1. wurtzite GaN in P63mc, Li on Ga's site next to Mn on Ga's site, charge 0, spin 1, about Cs symmetry, nucleus: Ga with 4 N at 1.92 to 2.00 Å, 3.18 Å from the atom with the most spin, mean of 2 alike: HSE06 (remark: the isotropic part lacks core polarization) principal ⁶⁹Ga hyperfine value (smallest in size) 32.9 MHz, principal ⁶⁹Ga hyperfine value (middle in size) 33.2 MHz, principal ⁶⁹Ga hyperfine value (largest in size) 39.3 MHz